DFT results

When the perovskite compound BaTiO3 ((110)-oriented film under 0% biaxial strain, space group R3m, pseudocubic axes with a ≤ b, single domain, 0 K, constant strain) is calculated with LDA (remark: the same calculation in r2SCAN+rVV10 missed its lab check; seems to include a switch that may be irreversible; the cell is polar, so this may be a frozen ferroelectric's response), the secant permittivity along the film normal between ±1 MV/cm is 326, the field-induced polarization perpendicular to the film at 1 MV/cm, for the stiffer field polarity is 5.00 μC cm⁻² and the electrostatic energy density stored at 1 MV/cm in the dielectrically stiffer direction along the film normal is 2.35 J/cm³. We ran HSE on a Mo dopant on a Ti site (Mo_Ti) in tetragonal perovskite PbTiO3 and found that its PL FWHM (300 K, electron capture, initial charge +2) is 0.64 eV. When gaseous SiMe2(nBu) (name: butyldimethylsilicon) is calculated with CCSD(T)//ωB97X-D3(BJ) (remark: not checked against measurements), the vertical ionization energy is 7.07 eV, the AIE is 5.81 eV, the EA (vertical) is 0.35 eV and the vertical detachment energy of the anion is 1.53 eV. We ran r²SCAN on a Zn atom (neighbours O at 1.88, 1.99, 2.02 and 2.13 Å; nearest metal Zn at 2.79 Å; 4.58 Å from the defect) at an O vacancy (charge +1; the missing O was bonded to 2 In and 1 Zn; nearest metals In at 2.0 Å, Zn at 2.1 Å, In at 2.2 Å, Ga at 3.5 Å and In at 3.5 Å) in amorphous oxide with a metal composition of In:Ga:Zn = 4:2:3 (remark: a learned potential made the glass; it may ionize in a larger cell; this form is never the stable one in HSE06) and found that its local s spin magnetization inside the PAW sphere is 0.006 electrons, its on-site p spin magnetisation within the PAW radius is 0.004 electrons and its atomic d spin population ρd within the PAW radius is 0.001 electrons. When the second transition state in the aqueous cleavage of the Si-O bond of Si(OH)3-OSn(OH)3 (a cluster model of a silicate of Sn) by HF with H3O⁺ (3 further explicit waters, etchant at 1 mol/L, its parts already together, associative path; at this point: 2 H transfers) is calculated with B3LYP-D4/C-PCM, the internuclear distance of the scissile Si–O bond to the leaving group is 1.728 Å and the imaginary frequency magnitude is 469 cm⁻¹. We ran rev-vdW-DF2//r2SCAN+rVV10 on the reaction benzaldehyde → C7H6O(CH3)* (in which the surface's Si-C bond parts, with what it took from the surface in brackets) on methylated amorphous SiO2 with 2.8 Si-CH3/nm² and 1.4 OH/nm² (model of SiOCH) (in-plane cell area 1.45 nm²) (remark: r2SCAN+rVV10 missed its lab check on barriers; a lower, reacted state exists; one patch of a glass that a learned potential made; the slab may have a lower form) and found that its activation barrier from the adsorbed state is 2.84 eV. When the reaction Si-H* + AlMe2(OiPr) → Si-AlMe(OiPr)* + CH4 (ligand exchange on a hydrogen-ended surface) on hydrogen-terminated (100) surface of Si0.5Ge0.5 (2×1 reconstruction, one H per dimer atom) (in-plane supercell area 1.22 nm²) is calculated with rev-vdW-DF2//r2SCAN+rVV10 (remark: not checked against measurements; one random arrangement of the alloy), the activation energy from the adsorbed state is 1.10 eV, the ΔETS with reactants at infinite separation as reference is 0.58 eV, the backward barrier from the adsorbed products is 1.56 eV and the overall activation energy, largest rise from any state to a later one, with desorption included is 1.10 eV. We ran r2SCAN+rVV10 on XeF2 adsorbed on a bare Cu2O(111) slab (coverage 0.81 per nm², reacted: split into Xe (on Cu) and 2 × F (on Cu), 2 Xe-F bonds opened) (remark: not checked against measurements; the gap nearly closes, so it's sensitive to the cell and method; distant slab atoms move, so it may depend on the cell's size; the surface is metastable, as it has a lower form) and found that its reactive adsorption energy from the gas (negative if exothermic) is -5.44 eV. We ran PBEsol ΔSCF on r2SCAN+rVV10 geometries on an N atom (bonded to 3 C, and to Mo of the surface; one of 2 alike) of intact adsorbed 1,3-dimethylimidazol-2-ylidene on bare Mo(110) (coverage 0.89 per nm²) (remark: its lab check passed, but had no case like this) and found that its N 1s core-level binding energy (CLBE, Fermi-level reference, aligned to one measured peak) is 400.27 eV. When an isolated pair of neutral Be and W atoms (lowest electronic state found, positive if the W end is positive) is calculated with scalar-relativistic r2SCAN, the dipole moment at a separation of 1.6 Å is 1.07 D, the dipole moment at a separation of 1.8 Å is 1.55 D, the dipole moment at a separation of 2 Å is 1.63 D and the dipole moment at a separation of 2.2 Å is 1.56 D. When the gas-phase reaction SiCl3(NEtMe) → SiCl3 + NEtMe is calculated with a collision-limit estimate on ωB97M-V//PBE0-D3(BJ) (remark: not checked against measurements), the log10 of the upper limit to the high-pressure-limit rate constant (s⁻¹) at 200 °C is -25.4, the log10 of the upper limit to the high-pressure-limit rate constant (s⁻¹) at 300 °C is -17.5 and the log10 of the upper limit to the high-pressure-limit rate constant (s⁻¹) at 400 °C is -12.0. We ran HSE06 on r2SCAN geometries on a Ga atom (with a share of the trapped electrons; neighbours O at 1.80, 1.88 and 1.90 Å; nearest metal Zn at 2.56 Å; 1.65 Å from the defect) at an O vacancy (charge 0; the missing O was bonded to 1 Ga and 3 Zn; nearest metals Zn at 1.5 Å, Ga at 1.7 Å, Zn at 1.8 Å, Zn at 2.5 Å and Ga at 3.3 Å) in amorphous Ga-Zn oxide (Ga:Zn = 1:1) (remark: such values missed their lab check; a learned potential made the glass; the sign means little, as η is near 1) and found that its ⁷¹Ga C_Q is 18.5 MHz and its quadrupole asymmetry parameter η is 0.93.